Compound	Space group	Case	Theory	Remark	Overall ΔE per removed atom [eV]
glassy AlF₃	-	reaction Al* + 3 F* + 2 Al(CH3)3(g) → Al vacancy + 3 AlF(CH3)2(g) at a top Al atom (originally bonded to 5 F), 1.39 nm² cell	r²SCAN+rVV10	this method missed its lab check on which materials etch; one site of one small amorphous model	3.85
ZrF₄ (bulk)	C2/c	etch reaction ZrF4(s) + 4 CH3OH(g) → Zr(OCH3)4(g) + 4 HF(g)	ωB97M-V//r²SCAN+rVV10	only r2SCAN+rVV10 has a lab check's verdict	4.46
fluorine-passivated α-Al₂O₃(0001) with 15.3 fluorine atoms per nm²	-	reaction Al* + 3 F* + Zn(C2H5)2(g) → Al vacancy + AlF2(C2H5)(g) + ZnF(C2H5)(g) at a top Al atom (originally bonded to 3 O and 3 F), 1.37 nm² cell	HSE06-D3(BJ)//r²SCAN+rVV10	r2SCAN+rVV10 missed its lab check on which materials etch	5.12